Computed values

According to optB88-vdW on rev-vdW-DF2 geometries, an ordered monolayer of the amine C12H27N (R-NH2 → RNH2*, R = dodecyl) on bare Co(0001) (3.81 molecules per nm², 1 per cell) (remark: not checked against measurements; uncertain by about 0.2 μB) has an adsorption-induced change in the spin magnetic moment of the ferromagnetic slab of -0.2 μB per molecule.